Task: estimate the r2SCAN+rVV10 result for Tl₂ZrSeS₂ (space group P2₁/m).
Answer: principal EFG component Vzz at the Zr site 1.40 ×10²¹ V/m², Zr quadrupolar asymmetry parameter ηQ 0.16, absolute value of eQV_zz/h at the zirconium nucleus 5.96 MHz, highest pure quadrupole resonance frequency of zirconium 1.78 MHz, principal EFG component Vzz at the Se site 9.42 ×10²¹ V/m² and Se quadrupolar asymmetry parameter ηQ 0.31

Q: What does r2SCAN give for Ni₃Cu₃In₂ (space group Pmmm)?
A: The principal EFG component Vzz at the In site is 2.18 ×10²¹ V/m², the In quadrupolar asymmetry parameter ηQ is 0.51, the absolute value of eQV_zz/h at the indium nucleus is 40.6 MHz and the highest pure quadrupole resonance frequency of indium is 6.63 MHz.

Q: What does r2SCAN give for CsKHgO₂ (space group I4mm)?
A: The principal EFG component Vzz at the Cs site is 11.5 ×10²¹ V/m², the Cs quadrupolar asymmetry parameter ηQ is 0.00, the absolute value of eQV_zz/h at the cesium nucleus is 0.951 MHz, the highest pure quadrupole resonance frequency of cesium is 0.204 MHz, the principal EFG component Vzz at the K site is 1.46 ×10²¹ V/m² and the K quadrupolar asymmetry parameter ηQ is 0.00.

Task: estimate the r2SCAN result for Y₃Ni₂Zn₄ (space group C2/m).
Answer: principal EFG component Vzz at the Ni site 5.66 ×10²¹ V/m², Ni quadrupolar asymmetry parameter ηQ 0.30, absolute value of eQV_zz/h at the nickel nucleus 22.2 MHz and highest pure quadrupole resonance frequency of nickel 11.3 MHz

Task: estimate the r2SCAN result for Nb₄Ir₅In (space group P4/mmm).
Answer: principal EFG component Vzz at the In site -2.87 ×10²¹ V/m², In quadrupolar asymmetry parameter ηQ 0.00, absolute value of eQV_zz/h at the indium nucleus 53.5 MHz and highest pure quadrupole resonance frequency of indium 8.92 MHz

Q: What does r2SCAN give for CaCu5-type LaCu5 (space group P6/mmm)?
A: The principal EFG component Vzz at the La site is 11.2 ×10²¹ V/m², the La quadrupolar asymmetry parameter ηQ is 0.00, the absolute value of eQV_zz/h at the lanthanum nucleus is 55.7 MHz and the highest pure quadrupole resonance frequency of lanthanum is 11.9 MHz.

Task: estimate the r2SCAN+U result for Li₅VCl₈ (space group Cmmm).
Answer: principal EFG component Vzz at the V site -9.14 ×10²¹ V/m², V quadrupolar asymmetry parameter ηQ 0.00, absolute value of eQV_zz/h at the vanadium nucleus 11.5 MHz and highest pure quadrupole resonance frequency of vanadium 2.46 MHz

Q: What does r2SCAN+U give for CoP2O6 (space group C2/c)?
A: The principal EFG component Vzz at the Co site is -9.43 ×10²¹ V/m², the Co quadrupolar asymmetry parameter ηQ is 0.35, the absolute value of eQV_zz/h at the cobalt nucleus is 95.8 MHz, the highest pure quadrupole resonance frequency of cobalt is 20.3 MHz, the principal EFG component Vzz at the P site is -7.55 ×10²¹ V/m² and the P quadrupolar asymmetry parameter ηQ is 0.28.

Task: estimate the r2SCAN result for LiBiF₄ (space group I4₁/a).
Answer: principal EFG component Vzz at the Li site 0.091 ×10²¹ V/m², Li quadrupolar asymmetry parameter ηQ 0.00, absolute value of eQV_zz/h at the lithium nucleus 0.088 MHz, highest pure quadrupole resonance frequency of lithium 0.044 MHz, principal EFG component Vzz at the Bi site -3.14 ×10²¹ V/m² and Bi quadrupolar asymmetry parameter ηQ 0.00

Task: estimate the r2SCAN+rVV10 result for CdSnSbP (space group I2₁2₁2₁).
Answer: principal EFG component Vzz at the Cd site -4.50 ×10²¹ V/m², Cd quadrupolar asymmetry parameter ηQ 0.19, principal EFG component Vzz at the Sn site -4.13 ×10²¹ V/m², Sn quadrupolar asymmetry parameter ηQ 0.67, principal EFG component Vzz at the Sb site -25.4 ×10²¹ V/m² and Sb quadrupolar asymmetry parameter ηQ 0.72

Task: estimate the r2SCAN result for Sc₃Ni₂PdSn₃ (space group P-62m).
Answer: principal EFG component Vzz at the Sc site -1.10 ×10²¹ V/m², Sc quadrupolar asymmetry parameter ηQ 0.13, absolute value of eQV_zz/h at the scandium nucleus 5.86 MHz, highest pure quadrupole resonance frequency of scandium 1.25 MHz, principal EFG component Vzz at the Ni site 2.25 ×10²¹ V/m² and Ni quadrupolar asymmetry parameter ηQ 0.00

Task: estimate the r2SCAN result for Sc₃ZrSn (space group P2₁/m).
Answer: principal EFG component Vzz at the Zr site -3.91 ×10²¹ V/m², Zr quadrupolar asymmetry parameter ηQ 0.09, absolute value of eQV_zz/h at the zirconium nucleus 16.6 MHz, highest pure quadrupole resonance frequency of zirconium 4.98 MHz, principal EFG component Vzz at the Sn site -2.74 ×10²¹ V/m² and Sn quadrupolar asymmetry parameter ηQ 0.19

Q: What does r2SCAN give for La₂CoNi₃ (space group R-3m)?
A: The principal EFG component Vzz at the La site is -1.48 ×10²¹ V/m², the La quadrupolar asymmetry parameter ηQ is 0.67, the absolute value of eQV_zz/h at the lanthanum nucleus is 7.39 MHz, the highest pure quadrupole resonance frequency of lanthanum is 1.51 MHz, the principal EFG component Vzz at the Ni site is -3.63 ×10²¹ V/m² and the Ni quadrupolar asymmetry parameter ηQ is 0.19.

Task: estimate the r2SCAN result for GaZr₆N₄ (space group Cmcm).
Answer: principal EFG component Vzz at the Ga site 4.07 ×10²¹ V/m², Ga quadrupolar asymmetry parameter ηQ 0.05, absolute value of eQV_zz/h at the gallium nucleus 16.8 MHz and highest pure quadrupole resonance frequency of gallium 8.41 MHz

Q: What does r2SCAN give for Fe₅Si₃ (space group Im-3m)?
A: The principal EFG component Vzz at the Si site is -1.77 ×10²¹ V/m² and the Si quadrupolar asymmetry parameter ηQ is 0.00.

Q: What does r2SCAN+U give for LuUO4 (space group R-3m)?
A: The principal EFG component Vzz at the Lu site is -7.71 ×10²¹ V/m², the Lu quadrupolar asymmetry parameter ηQ is 0.55, the absolute value of eQV_zz/h at the lutetium nucleus is 650 MHz and the highest pure quadrupole resonance frequency of lutetium is 135 MHz.